DFT results

Within r²SCAN, MgTaN2 [Pmma] (no spin) is found to have a formation energy of -1.33 eV/atom.

Ti2NbMn4Al [P4/mmm] was studied in r²SCAN, where its formation energy equals -0.14 eV/atom.

double perovskite La2NiIrO6 was studied in r2SCAN+U, where its formation energy equals -2.49 eV/atom.

Within r2SCAN+U, Li10MnFe6(AsO4)(PO4)7 [P1] is found to have a formation energy of -2.33 eV/atom.

Within r²SCAN, Zn2GeN2 [Pm] is found to have a formation energy of -0.22 eV/atom.

Sr4ZnO5 [P-1] was studied in r²SCAN, where its formation energy equals -2.58 eV/atom.

CoPt2IrTe6 [P2/m] (without spin polarization) was studied in r2SCAN+rVV10, where its formation energy equals -0.29 eV/atom.

CrTiO3 [P-1] was studied in r2SCAN+U, where its formation energy equals -2.75 eV/atom.

Within r²SCAN, YMg3N3 [R-3] is found to have a formation energy of -1.05 eV/atom.

KAlBi [P21/m] was studied in r²SCAN, where its formation energy equals -0.32 eV/atom.

Within r²SCAN, Sr2RuO5 [Pnma] is found to have a formation energy of -2.14 eV/atom.

LaTaCuSi [I41/amd] was studied in r²SCAN, where its formation energy equals -0.48 eV/atom.